ωB97X-D3(BJ) gives gaseous AsH2(hmds) (name: (bis(trimethylsilyl)amino)arsine) a zero-point energy of 6.743 eV.

ωB97X-D3(BJ) gives gaseous SeMe(NiPr2) (name: (diisopropylamido)(methyl)selenium) a zero-point energy of 6.369 eV.

ωB97X-D3(BJ) predicts that gaseous Pt(CO)3(SMe2) (name: tricarbonyl(dimethyl sulfide)platinum) has a zero-point energy of 2.758 eV.

ωB97X-D3(BJ) predicts that gaseous La(OAc)3⁺ (doublet, rearranged, cation of: tris(acetato)lanthanum) has a zero-point energy of 4.123 eV.

ωB97X-D3(BJ) predicts that gaseous MgH(NEt2)⁻ (doublet, anion of: (diethylamido)hydridomagnesium) (remark: the ion is at best metastable) has a zero-point energy of 3.861 eV.

ωB97X-D3(BJ) predicts that gaseous S(NEtMe)2⁻ (doublet, in loosely held pieces, anion of: bis(ethylmethylamido)sulfur) (remark: the ion is at best metastable) has a zero-point energy of 5.940 eV.

ωB97X-D3(BJ) predicts that gaseous Fe(C6H6)(C4H6)⁺ (doublet, cation of: (benzene)(butadiene)iron) has a zero-point energy of 5.280 eV.

ωB97X-D3(BJ) predicts that gaseous SbMe2(tBu) (name: (tert-butyl)dimethylantimony) has a zero-point energy of 5.307 eV.

ωB97X-D3(BJ) predicts that gaseous Fe(iPr-amd)2⁺ (sextet, cation of: bis(N,N'-diisopropylacetamidinato)iron) has a zero-point energy of 13.390 eV.

ωB97X-D3(BJ) gives gaseous Cr(CO)4(NCMe)⁺ (quartet, cation of: (acetonitrile)tetracarbonylchromium) (remark: a ground state's spin is unsure) a zero-point energy of 2.142 eV.

ωB97X-D3(BJ) predicts that gaseous Mo(CO)5(py) (name: pentacarbonyl(pyridine)molybdenum) has a zero-point energy of 3.635 eV.

ωB97X-D3(BJ) gives gaseous ScH(iPr)2⁺ (doublet, cation of: hydridodiisopropylscandium) a zero-point energy of 5.119 eV.

ωB97X-D3(BJ) gives gaseous Mo(CO)4(py)⁻ (doublet, anion of: tetracarbonyl(pyridine)molybdenum) a zero-point energy of 3.343 eV.

ωB97X-D3(BJ) gives gaseous CrO2(OEt)2 (name: diethoxodioxochromium) a zero-point energy of 4.087 eV.

ωB97X-D3(BJ) gives gaseous TeCl(NEt2)⁻ (doublet, anion of: chloro(diethylamido)tellurium) a zero-point energy of 3.783 eV.

ωB97X-D3(BJ) predicts that gaseous Ti(OtBu)4⁻ (doublet, anion of: tetrakis(tert-butoxo)titanium) has a zero-point energy of 13.676 eV.